Computed values

1. NpTe (Fm-3m, no. 225): LDA (remark: without LO-TO splitting) highest optical phonon frequency at Γ 169 cm-1
2. BaO9Zr4 (Pmmn, no. 59): rigid-ion Morse (force field) (remark: without LO-TO splitting) highest optical phonon frequency at Γ 995 cm-1